DFT results

Q: What does rev-vdW-DF2 give for a 2D slab of 1T-SnSe2 (4 layers)?
A: The VBM depth below vacuum is 6.07 eV.

Q: What does DFT-PBEsol give for the (11-20) ordered ZnSe0.8Te0.2 surface (space group R3m) (4.0 Å film)?
A: The VBM depth below vacuum is 5.78 eV.

Task: estimate the DFT-PBE result for the (110) surface of NaAgCl2 (space group P4/mmm) (11.0 Å film).
Answer: VBM depth below vacuum 5.03 eV

Task: estimate the HSE06@PBE result for the (001) monoclinic ZrO2 surface (5.2 Å film).
Answer: VBM depth below vacuum 8.32 eV